Simulation summary

[DFT (r2SCAN)] largely disordered IrZr on a-HfO2, with 4.5 O/nm² at the interface (remark: a learned potential made the glass; this method failed its lab check): WF_eff = 3.900 eV
[DFT (r2SCAN)] largely disordered Zn3Pt on a-Al2O3, with 2 O/nm² at the interface (remark: a learned potential made the glass; this method failed its lab check): WF_eff = 4.627 eV
[DFT (r2SCAN)] Hf3La on amorphous Al2O3 (remark: a learned potential made the glass; this method failed a lab check: effective work function on HfO₂): WF_eff = 3.434 eV
[DFT (r2SCAN)] crystalline Zr3Nb on a-HfSiO4 (remark: a learned potential made the glass; this method failed its lab check): WF_eff = 4.022 eV
[DFT (r2SCAN)] largely disordered MoY on amorphous HfO2 (remark: a learned potential made the glass; this method failed its lab check): WF_eff = 3.416 eV
[DFT (r2SCAN)] crystalline Pt on a-ZrO2 (remark: a learned potential made the glass; this method failed its lab check): WF_eff = 5.227 eV
[DFT (r2SCAN)] Ir3Ru on amorphous HfO2 (remark: a learned potential made the glass; this method failed a lab check: effective work function on HfO₂): WF_eff = 4.637 eV
[DFT (r2SCAN)] crystalline AlMo on a-Al2O3 (remark: a learned potential made the glass; this method failed its lab check): WF_eff = 3.983 eV
[DFT (r2SCAN)] LuSi3 on amorphous ZrO2 (remark: a learned potential made the glass; this method failed a lab check: effective work function on HfO₂): WF_eff = 3.791 eV
[DFT (r2SCAN)] crystalline HfTa on a-Al2O3, with 4.5 O/nm² at the interface (remark: a learned potential made the glass; this method failed its lab check): WF_eff = 3.707 eV
[DFT (r2SCAN)] crystalline Pt3Ag on a-ZrO2, with 2 O/nm² at the interface (remark: a learned potential made the glass; this method failed its lab check): WF_eff = 5.557 eV
[DFT (r2SCAN)] largely disordered IrTi on a-HfO2, with 2 O/nm² at the interface (remark: a learned potential made the glass; this method failed its lab check): WF_eff = 4.207 eV
[DFT (r2SCAN)] Mg3Ni on amorphous SiO2 (remark: a learned potential made the glass): WF_eff = 3.465 eV, vacuum work function of the separated metal slab = 3.358 eV
[DFT (r2SCAN)] largely disordered Zr3Al on amorphous ZrO2 with 7 O/nm² between them (remark: a learned potential made the glass; this method failed its lab check): WF_eff = 3.468 eV
[DFT (r2SCAN)] PbPd on a-ZrO2 (remark: a learned potential made the glass; this method failed a lab check: effective work function on HfO₂): WF_eff = 4.198 eV
[DFT (r2SCAN)] Hf3Ag on a-Al2O3 (remark: a learned potential made the glass; this method failed a lab check: effective work function on HfO₂): WF_eff = 3.646 eV
[DFT (r2SCAN)] crystalline ScVN2 on a-Al2O3, with 7 O/nm² at the interface (remark: a learned potential made the glass; this method failed its lab check): WF_eff = 3.924 eV
[DFT (r2SCAN)] InMo on amorphous Al2O3 (remark: a learned potential made the glass; this method failed a lab check: effective work function on HfO₂): WF_eff = 3.957 eV
[DFT (r2SCAN)] Ru3Mo on amorphous ZrO2 (remark: a learned potential made the glass; this method failed a lab check: effective work function on HfO₂): WF_eff = 4.377 eV
[DFT (r2SCAN)] crystalline Ta3NbN4 on a-ZrO2, with 4.5 O/nm² at the interface (remark: a learned potential made the glass; this method failed its lab check): WF_eff = 4.456 eV
[DFT (r2SCAN)] Ca3Sr on a-Al2O3 (remark: a learned potential made the glass; this method failed a lab check: effective work function on HfO₂): WF_eff = 3.296 eV
[DFT (r2SCAN)] Sr3Pt on amorphous SiO2 (remark: a learned potential made the glass): WF_eff = 2.892 eV, vacuum work function of the separated metal slab = 2.566 eV
[DFT (r2SCAN)] BiPt on a-Al2O3 (remark: a learned potential made the glass; this method failed a lab check: effective work function on HfO₂): WF_eff = 4.150 eV
[DFT (r2SCAN)] crystalline NbTiC2 on a-ZrO2, with 4.5 O/nm² at the interface (remark: a learned potential made the glass; this method failed its lab check): WF_eff = 3.686 eV
[DFT (r2SCAN)] crystalline HfW on a-Al2O3, with 7 O/nm² at the interface (remark: a learned potential made the glass; this method failed its lab check): WF_eff = 3.959 eV
[DFT (r2SCAN)] W on amorphous HfO2 (remark: a learned potential made the glass; this method failed a lab check: effective work function on HfO₂): WF_eff = 3.903 eV
[DFT (r2SCAN)] largely disordered W3Y on amorphous HfO2 (remark: a learned potential made the glass; this method failed its lab check): WF_eff = 3.651 eV
[DFT (r2SCAN)] Ti3Zr on amorphous Al2O3 (remark: a learned potential made the glass; this method failed a lab check: effective work function on HfO₂): WF_eff = 3.601 eV
[DFT (r2SCAN)] largely disordered Ba on a-ZrO2, with 2 O/nm² at the interface (remark: a learned potential made the glass; this method failed its lab check): WF_eff = 3.570 eV
[DFT (r2SCAN)] W3Sc on a-ZrO2 (remark: a learned potential made the glass; this method failed a lab check: effective work function on HfO₂): WF_eff = 3.683 eV
[DFT (r2SCAN)] crystalline TaTc on a-HfO2, with 4.5 O/nm² at the interface (remark: a learned potential made the glass; this method failed its lab check): WF_eff = 4.120 eV
[DFT (r2SCAN)] crystalline Mo on amorphous HfO2 (remark: a learned potential made the glass; this method failed its lab check): WF_eff = 4.014 eV